Simulation summary

r2SCAN + T-matrix run on carbon (C) (Fd-3m), Na_i, charge state +1 (remark: not checked against measurements) finished: lowest phonon resonance frequency (sharp or broad resonance) in the scattering phase shifts = 12 THz
DFT-r2SCAN run on Si (Fd-3m), Nb on Si's site at the perfect screw dislocation, Burgers vector 1/2⟨110⟩, line along ⟨110⟩, core structure: glide set, reconstructed with a double period, one defect per 15.4 Å of line finished: d_NN(Nb) at the dislocation core, q = 0 = 2.45 Å, Löwdin atomic charge of Nb at the dislocation core (defect charge state 0) = 0.42 e, Hirshfeld magnetic moment of Nb at the dislocation core in charge state 0 = 0.63 μ_B, separation between the most favourable binding site and the centre of the dislocation core in charge state 0 = 1.1 Å, excess Voronoi cell volume in the defect-free core at its preferred segregation site (charge state 0) = 4.5 %
optB88-vdW on rev-vdW-DF2 geometries run on unmodified aluminum (111), ordered monolayer of the amine C10H6F17N (R-NH2 → RNH2*, R = 1H,1H,2H,2H-perfluorodecyl), 3.63 × 10¹⁴ molecules/cm², 1 per cell (remark: not checked against measurements; a thicker slab binds a little more weakly) finished: reaction energy per molecule relative to the uncoated surface and gas-phase molecules (negative = favorable) = -1.90 eV
BEEF-vdW on rev-vdW-DF2 geometries run on bare Rh(111), ordered monolayer of the carboxylic acid C12H24O3 (R-COOH → RCOO* + ½ H2, R = 11-hydroxyundecyl), 4.6 molecules per nm², 2 per cell (remark: not checked against measurements) finished: reaction energy per molecule relative to the uncoated surface and gas-phase molecules (negative = favorable) = -1.26 eV, work function of the bare surface = 5.36 eV
DFT-HSE06 run on monoclinic zirconia, C_i, net spin moment: 1 μB for charge +3, 0 μB for charge +2, metastable defect configuration for charge +3 (remark: one charge is never the lowest (negative U); the host also self-traps holes; such barriers missed their lab check, and real ones can be far lower) finished: classical hole trapping barrier from configuration-coordinate potential energy curves, defect charge +2 before capture = 0.01 eV, Marcus barrier height for hole trapping at the defect with charge +2 = 0.03 eV
PBE0-D3(BJ)/SMD//B3LYP-D4 run on neutral aqueous hydrolysis of In(OH)2(H2O)–PH2 (a cluster mimicking InP) at the In–P bond, +6 explicit H2O, pure H2O, hydrolysis (remark: this method missed its lab check; the change with temperature is unreliable; the metal has fewer neighbors than in many solids, so may react far more easily than its film; the metal may hold too few waters; ωB97M-V's barriers on metals are below measured ones) finished: common logarithm of the transition-state theory (TST) rate per bond per second in pure water at 80 °C = 1.2, common logarithm of the transition-state theory (TST) rate per bond per second in pure water at 160 °C = 3.0
rev-vdW-DF2 run on reaction Al(CH3CH(CH2)CH3)3(g) + 1/2 [CoCl2]2(g) → Co(s) + Al(CH3CH(CH2)CH3)Cl2(g) + 2 CH3C(CH2)CH3(g) + H2(g) (remark: this method missed its lab check, putting depositions too far uphill) finished: ΔE_el for the reaction = -1.55 eV, ΔG at 200 °C with each gas at 1 bar = -3.51 eV, ΔG at 300 °C with each gas at 1 bar = -3.86 eV, ΔG at 400 °C with each gas at 1 bar = -4.21 eV
DFT-r2SCAN run on diffusion of the interstitial C along the coincidence interface of RuAl(110) with O-terminated α-quartz SiO2(0001), near-coincidence 10:6 cell, rotated through 0°, SiO2 layer under 1.1% and -1% in-plane strain (remark: this method missed its lab check; an idealized interface; some host atoms leave their sites in the lowest form; the host has moments that may be an artifact; not relaxed in its magnetic state; the interface was relaxed in a higher electronic state) finished: segregation energy relative to the same defect in bulk RuAl (negative = favourable) = -0.80 eV